Simulation summary

r2SCAN meta-GGA gives Ca on In's site in bixbyite In2O3 (Ia-3) (on the 24d site with 6 O neighbours at a mean 2.19 Å) a distance from the Ca atom to its nearest neighbour, O (charge -1) of 2.24 Å and a displacement of the Ca atom from the lattice site (charge -1) of 0.01 Å.
r2SCAN meta-GGA gives Ca on the Pb site in orthorhombic PbZrO$_3$ (on the 4h site with 8 O neighbours at a mean 2.73 Å) (remark: this charge state isn't settled) a distance from the Ca atom to its nearest neighbour, O (charge +1) of 2.46 Å, a displacement of the Ca atom from the lattice site (charge +1) of 0.10 Å, a distance from the Ca atom to its nearest neighbour, O (charge 0) of 2.45 Å, a displacement of the Ca atom from the lattice site (charge 0) of 0.12 Å, a distance from the Ca atom to its nearest neighbour, O (charge -2) of 2.31 Å and a displacement of the Ca atom from the lattice site (charge -2) of 0.11 Å.
DD-RSH-CAM gives Ca on the Zn site in ZnO a distance from the Ca atom to its nearest neighbour, O (charge +2) of 2.12 Å, a displacement of the Ca atom from the lattice site (charge +2) of 0.80 Å, a distance from the Ca atom to its nearest neighbour, O (charge 0) of 2.16 Å and a displacement of the Ca atom from the lattice site (charge 0) of 0.02 Å.
DD-RSH-CAM gives Ca on Ta's site in B-Ta2O5 (C2/c) a distance from the Ca atom to its nearest neighbour, O (charge -1) of 2.12 Å, a displacement of the Ca atom from the lattice site (charge -1) of 0.32 Å, a distance from the Ca atom to its nearest neighbour, O (charge -2) of 2.16 Å, a displacement of the Ca atom from the lattice site (charge -2) of 0.15 Å, a distance from the Ca atom to its nearest neighbour, O (charge -3) of 2.14 Å and a displacement of the Ca atom from the lattice site (charge -3) of 0.09 Å.
r2SCAN meta-GGA gives Ca on the Hf site in monoclinic HfO$_2$ (P2$_1$/c) a distance from the Ca atom to its nearest neighbour, O (charge 0) of 2.20 Å, a displacement of the Ca atom from the lattice site (charge 0) of 0.19 Å, a distance from the Ca atom to its nearest neighbour, O (charge -1) of 2.20 Å and a displacement of the Ca atom from the lattice site (charge -1) of 0.06 Å.